Calculated properties

Crystal	Symmetry	System	Theory	Remark	Result
tricobalt tellurate (Co$_{3}$TeO$_{6}$)	R3	Sr substituting for Co (site 3 of 3), 1 in every 12 substituted	DFT-HSE06	not the ground state	net spin magnetisation per cell 33 μ_B; maximum atom-resolved spin moment 2.695 μ_B
TeOSe	P2$_{1}$/m	Sb substituting for Se, 1 in every 8 substituted	mTASK	-	net spin magnetisation per cell 0.995 μ_B; maximum atom-resolved spin moment 0.357 μ_B
Al$_{2}$GaScN$_{4}$	Cmmm	Si substituting for Ga, 1 in every 4 substituted	DFT-PBEsol	doubtful	net spin magnetisation per cell 0.400 μ_B; maximum atom-resolved spin moment 0.109 μ_B
stannite ZnCu$_{2}$SiTe$_{4}$	I-42m	Nb substituting for Si, 1 in every 4 substituted	DFT-r2SCAN	-	net spin magnetisation per cell 1 μ_B; maximum atom-resolved spin moment 0.874 μ_B
Zn$_{5}$Cd$_{2}$S$_{5}$Te$_{2}$	R3m	N substituting for S (site 1 of 5), 1 in every 15 substituted	DFT-PBEsol	doubtful	net spin magnetisation per cell 0.238 μ_B; maximum atom-resolved spin moment 0.025 μ_B
rock-salt magnesium selenide	-	Mo substituting for Mg, 1 in every 27 substituted	DFT-PBEsol	doubtful: the moment doesn't fit the electron count, so bands are partly filled on this k-mesh	net spin magnetisation per cell 2.746 μ_B; maximum atom-resolved spin moment 1.955 μ_B
Te$_{4}$O$_{9}$	R-3	As substituting for Te (6-fold site), 1 in every 8 substituted	DFT (LDA)	doubtful	net spin magnetisation per cell 0.329 μ_B; maximum atom-resolved spin moment 0.015 μ_B
vanadium diselenide (VSe$_{2}$)	-	I substituting for Se in a sheet, I doping level: 12.5%	DFT-r2SCAN	doubtful	net spin magnetisation per cell 4.99 μ_B; maximum atom-resolved spin moment 1.423 μ_B
Zn$_{2}$BaB$_{2}$O$_{6}$	P-1	Al substituting for Zn, 1 in every 6 substituted	DFT-r2SCAN	-	net spin magnetisation per cell 1 μ_B; maximum atom-resolved spin moment 0.101 μ_B
Ac$_{3}$O$_{4}$I	P4/mmm	neutral vacant I site, supercell size: 32 atoms	r2SCAN+D3(BJ)	doubtful	net spin magnetisation per cell 0.111 μ_B; maximum atom-resolved spin moment 0.003 μ_B
ZnMgO$_{2}$	C222	neutral vacant Zn site (site 1 of 2), supercell size: 24 atoms	PBEsol+SOC	-	net spin magnetisation per cell 1.999 μ_B; maximum atom-resolved spin moment 0.386 μ_B; largest single-atom μ$_{orb}$ (magnitude) 0.002 μ_B
AlGa$_{3}$P$_{4}$	P3m1	Pb substituting for Al (site 1 of 2), 1 in every 6 substituted	DFT-HSE06	doubtful	net spin magnetisation per cell 0.500 μ_B; maximum atom-resolved spin moment 0.062 μ_B
Cu$_{2}$AgCo$_{2}$	R3m	Al substituting for Cu (next to 6 Co and 6 Cu), 1 in every 14 substituted	BEEF-vdW	doubtful	net spin magnetisation per cell 21.84 μ_B
tetragonal antiperovskite Li$_{2}$HOCl	-	neutral vacant H site, supercell size: 40 atoms	mTASK	-	net spin magnetisation per cell 0.999 μ_B; maximum atom-resolved spin moment 0.766 μ_B
In$_{8}$P$_{3}$As$_{2}$Sb$_{3}$	Cm	neutral vacant In site (site 3 of 8), supercell size: 48 atoms	DFT-HSE06	doubtful	net spin magnetisation per cell 1 μ_B
ZrAgYS$_{4}$	Imma	Bi substituting for S (next to 1 Ag, 2 Y and 1 Zr), 1 in every 16 substituted	DFT (LDA)	doubtful	net spin magnetisation per cell 0.206 μ_B; maximum atom-resolved spin moment 0.076 μ_B
chalcopyrite copper aluminium diselenide	-	Ru substituting for Cu, 1 in every 8 substituted	r2SCAN+D3(BJ)	-	net spin magnetisation per cell 3 μ_B; maximum atom-resolved spin moment 2.025 μ_B
VHfF$_{6}$	Fm-3m	Nb substituting for vanadium, 1 in every 4 substituted	DFT-HSE06	doubtful: a missing or small moment may come from starting with too little spin, or none	net spin magnetisation per cell 6 μ_B
β-cristobalite silicon dioxide	I-42d	Na substituting for Si, 1 in every 16 substituted	DFT-PBEsol	-	net spin magnetisation per cell 3 μ_B; maximum atom-resolved spin moment 0.465 μ_B
H$_{2}$PbAlO$_{2}$F$_{3}$	P-1	N substituting for O (3-fold site), 1 in every 8 substituted	DFT-r2SCAN	-	net spin magnetisation per cell 1 μ_B
Pb$_{8}$S$_{5}$Se$_{3}$	Cm	Sb substituting for Se (site 3 of 3), Sb doping level: 16.7%	AM05	doubtful	net spin magnetisation per cell 0.000 μ_B; maximum atom-resolved spin moment 0.000 μ_B
rock-salt barium monoxide	Fm-3m	Ce substituting for Ba, Ce doping level: 6.25%	DFT-PBEsol	doubtful: the moment doesn't fit the electron count, so bands are partly filled on this k-mesh	net spin magnetisation per cell 1.059 μ_B; maximum atom-resolved spin moment 0.566 μ_B
ZnInF5	C2/c	neutral In vacancy, 28-atom cell	DFT-r2SCAN	-	net spin magnetisation per cell 3 μ_B; maximum atom-resolved spin moment 0.465 μ_B
H8CdCuO4Cl4	P-1	S substituting for Cl (2-fold site), 1 in 12	DFT-PBEsol	-	net spin magnetisation per cell 3.997 μ_B; maximum atom-resolved spin moment 0.685 μ_B